Calculated properties

| crystal | case | functional | remark | imag. freq. (rest of host fixed) [1/cm] | separation between the Si under attack and the departing H [angstrom] | distance between the attacked Si and the S of the molecule [angstrom] | interatomic distance between the reacting molecule's S and the migrating H [angstrom] | separation between the leaving and transferred hydrogen atoms [angstrom] |
|---|---|---|---|---|---|---|---|---|
| hydrogenated amorphous SiCN with 39 atomic percent hydrogen (simulated as Si36N22C28H54) | reaction Si-H + H2S → Si-SH + H2 of one molecule with one Si-H bond, at one 1.5 Å bond picked for a low transition state, with the attacked Si bonded to 2 H, 1 N and 1 C, and the leaving H to 1 Si, at the transition state | r²SCAN+rVV10 | the glass is a bond-switching model | 819 | 1.77 | 2.71 | 1.80 | 0.92 |